We ran r2SCAN+rVV10//rev-vdW-DF2 on C2H5 adsorbed on Mo(110) precovered with 10.7 F per nm² (1.12 nm² cell) (remark: the same calculation in rev-vdW-DF2 missed its lab check on clean surfaces; the layer rearranges into a higher form than its reference, and a lower one may exist; the layer has a lower arrangement that the search missed) and found that its formation energy referenced to gas-phase CH4 and H2 is 0.84 eV and its adsorption energy relative to that on the clean surface (positive = destabilized) is 0.46 eV.
We ran optB88-vdW//rev-vdW-DF2 on H(ads) on tetragonal MoSi2(112) with Si termination and 6.5 Br(ads) per nm² already present (1.24 nm² of surface per periodic cell) (remark: the same calculation in rev-vdW-DF2 missed its lab check on clean surfaces; the surface itself rearranges; the layer has a lower arrangement that the search missed) and found that its formation energy relative to H2(g) is -0.13 eV and its adsorption energy relative to that on the clean surface (positive = destabilized) is 0.40 eV.
We ran optB88-vdW//rev-vdW-DF2 on SiCl2F adsorbed on Si/Ti-terminated Ti5Si3(0001) (remark: the same calculation in rev-vdW-DF2 missed its lab check; the program warned about an electronic state) and found that its formation energy with HF(g), SiH4(g), HCl(g) and H2(g) as reference species is -5.26 eV.
We ran optB88-vdW//rev-vdW-DF2 on Al(dmap)I adsorbed on Al-terminated NiAl(100) (dmap: 1-dimethylamino-2-propoxide) (remark: the same calculation in rev-vdW-DF2 missed its lab check; some starts fell apart, so it may be short-lived) and found that its formation energy w.r.t. solid Al and CH4, H2O, NH3, HI and H2 gases is -0.60 eV.
When CC(C)O adsorbed on the Ir(100) surface is calculated with optB88-vdW//rev-vdW-DF2 (remark: the same calculation in rev-vdW-DF2 missed its lab check), the ΔEf (vs. CH4(g), H2O(g), H2(g)) is 4.50 eV.
We ran rev-vdW-DF2 on SiH3* on Rh(111) bearing 2.5 pre-adsorbed N,N′-dimethylacetamidinate (Me-amd) ligands per nm² (1.57 nm² cell, Me-amd: N,N'-dimethylacetamidinate) (remark: this method missed its lab check on clean surfaces; a bond is so stretched that an adsorbate may be little more than its pieces) and found that its formation energy referenced to gas-phase SiH4 and H2 is -2.31 eV.
We ran HISS on interstitial O near the interface of HfO2 on Si(001) (0.5 Å into the Si from interface 2, the lower (001) face of Si against HfO2, bonded to 2 Si at charge 0, Fermi level at the VBM of Si, against O2 molecules) (remark: one site in one model; not checked against measurements) and found that its E_f (q = 0) is -4.29 eV.
We ran HISS on a Si vacancy near the interface of a HfO2/SiO2 stack on Si(001) (SiO2 on the upper Si(001) face, interface 1, 3.0 Å into the Si, site with 4 Si bonds, EF = E_VBM(Si), μ from Si) (remark: one site in one model; a nearby site is lower; a lower state of another sort isn't counted; not checked against measurements) and found that its E_f (q = 0) is 4.77 eV and its E_f (q = -1) is 5.51 eV.
When Al(CH3CH(CH2)CH3)2Cp adsorbed on Al-terminated D023-ZrAl3(110) is calculated with r2SCAN+rVV10//rev-vdW-DF2 (remark: the same calculation in rev-vdW-DF2 missed its lab check; some starts fell apart, so it may be short-lived), the energy of formation from gaseous Al(CH3CH(CH2)CH3)2Cp is -1.34 eV and the formation energy E_f with respect to solid aluminum and gaseous CH4 and H2 is 10.92 eV.
We ran DFT-HSE06 on nitrogen vacancy (V_N) in the vicinity of the Al2SiO5/GaN(0001) interface (1.5 Å into the GaN from interface 1, the Ga face, (0001), of GaN against Al2SiO5, at a site bonded to 4 Ga, Fermi level at the VBM of GaN, against N2 molecules) (remark: one site in one model; not checked against measurements) and found that its E_f (q = 0) is 3.98 eV, its E_f (q = -1) is 6.75 eV and its E_f (q = -3) is 15.51 eV.
When SiHI2 adsorbed on Si-terminated IrSi(011) (axes b < a < c) precovered with 7.6 Si per nm² (1.57 nm² cell) is calculated with rev-vdW-DF2 (remark: this method missed its lab check on clean surfaces), the ΔEf (vs. HI(g), SiH4(g), H2(g)) is -3.71 eV.
We ran DFT-HSE06 on interstitial H near the interface of amorphous Al2O3 on bixbyite In2O3(001) (0.9 Å into the bixbyite In2O3 from interface 1, bonded to 1 O at charge +1, bonded to 1 Al + 1 In at charge -1, Fermi level at the VBM of bixbyite In2O3, against H2 molecules) (remark: one site in one model; not checked against measurements) and found that its E_f (q = 0) is 2.65 eV and its E_f (q = -1) is 4.52 eV.